First-principles data

Task: estimate the WC result for Cu<sub>4</sub>As [I4/m, no. 87].
Answer: density of states N(E) averaged over approximately E<sub>F</sub> ± 0.2 eV 0.296 states/eV per atom

Task: estimate the MACE-MPA-0 (machine-learned potential) result for B<sub>5</sub>AlAs<sub>2</sub>Sb<sub>4</sub> [P3m1, no. 156].
Answer: lowest optical-branch frequency at the BZ center (negative for an imaginary mode) 37.73 cm-1

Q: What does PBEsol+U give for TiGeO4 [Cmmm]?
A: The calculated minimum direct energy gap is 1.514 eV.

Task: estimate the SevenNet-0 (machine-learned potential) result for AuAs3O8 [C2/m].
Answer: formation enthalpy -0.9 eV per atom

Q: What does DFT-LDA give for AlCo3Ge2 [P6/mmm] (on the lattice of SnCo3Ge2)?
A: The density of states N(E) averaged over approximately E<sub>F</sub> ± 0.2 eV is 0.724 states/eV per atom, the maximum local spin moment is 0.000 μ_B and the spin polarization near E<sub>F</sub> is -14.19 %.

Q: What does GGA-PBEsol give for L12 TaCo3 [Pm-3m] (+0.75% biaxial strain in the (001) plane)?
A: The lowest optical-branch frequency at the BZ center (negative for an imaginary mode) is 168.8 cm-1.

Q: What does r²SCAN give for NbMoAs<sub>2</sub> [Imm2, no. 44]?
A: The electron-phonon resistivity at 300 K is 26 micro-ohm cm.

Task: estimate the PET-MAD-S 1.6 (machine-learned potential) result for MgHg2Zn2Te5 [R3m].
Answer: lowest optical-branch frequency at the BZ center (negative for an imaginary mode) 19.57 cm-1

Task: estimate the HSE result for CaIrSn [P4/nmm] (at 3 GPa).
Answer: calculated band gap 0.0 eV

Q: What does HSE03+SOC give for Zr3Ta2AlC2 [P3m1]?
A: The density of states N(E) averaged over approximately E<sub>F</sub> ± 0.2 eV is 0.512 states/eV per atom.

Q: What does GGA-PBEsol give for Na<sub>4</sub>BaP<sub>2</sub> [R-3m, no. 166] (remark: without LO-TO splitting)?
A: The maximum zone-center phonon frequency (no LO-TO splitting) is 244 cm-1.

Task: estimate the PBEsol+D3(BJ) result for AgPbBr<sub>3</sub> [Pm, no. 6] ((001)-plane biaxial strain: +2.4%, cell clamped out of plane).
Answer: calculated band gap 2.1 eV

Q: What does r²SCAN give for ZrScAg<sub>8</sub> [P4/m, no. 83]?
A: The formation enthalpy is -0.1 eV per atom.

Q: What does PET-OMAD-S (machine-learned potential) give for Pb<sub>5</sub>SSe<sub>3</sub>Te [R3m, no. 160]?
A: The compression modulus is 47 GPa.

Task: estimate the r²SCAN result for Lu<sub>2</sub>ZrRh [P4/mmm, no. 123] (remark: doubtful).
Answer: lowest optical-branch frequency at the BZ center (negative for an imaginary mode) 69.84 cm-1

Task: estimate the DFT-LDA result for GeS2 [P42/nmc] (+3.6% shear strain between [100] and [001]).
Answer: energy difference ΔE with respect to the unstrained lattice 0.995 meV per atom and tangential stress 0.421 GPa

Q: What does r²SCAN give for Rb<sub>2</sub>RuBr<sub>6</sub> [Fm-3m, no. 225] (remark: doubtful: the run may have ended in a false, metastable or unconverged electronic or spin state)?
A: The density of states N(E) averaged over approximately E<sub>F</sub> ± 0.2 eV is 0.671 states/eV per atom.

Task: estimate the GGA-PBEsol result for Ti2Ru [P-3m1].
Answer: orientation-averaged ρλ product 10.99 10⁻¹⁶ Ω m², basal-plane ρλ 10.24 10⁻¹⁶ Ω m² and bulk resistivity × MFP, c direction 12.89 10⁻¹⁶ Ω m²

Q: What does BEEF-vdW give for TaNbMo<sub>2</sub> [C2/m, no. 12]?
A: The formation enthalpy is -0.1 eV per atom.

Task: estimate the GGA-PBEsol result for Rh7Ga [Fm-3m].
Answer: lowest optical-branch frequency at the BZ center (negative for an imaginary mode) 115.8 cm-1

Q: What does r²SCAN give for Sn<sub>2</sub>SiGe<sub>3</sub> [Imm2, no. 44]?
A: The formation enthalpy is 0.1 eV per atom.

Task: estimate the PET-OMAD-S (machine-learned potential) result for KYTe2 [R-3m].
Answer: compression modulus 29 GPa

Task: estimate the PBEsol+D3 result for BaLuO<sub>6</sub>Br [P312, no. 149] (pressure: 3 GPa).
Answer: volume per atom 15 Å³ per atom

Q: What does rev-vdW-DF2 give for In<sub>5</sub>N<sub>2</sub>PSb<sub>2</sub> [Cm, no. 8]?
A: The density of states N(E) averaged over approximately E<sub>F</sub> ± 0.4 eV is 0.193 states/eV per atom.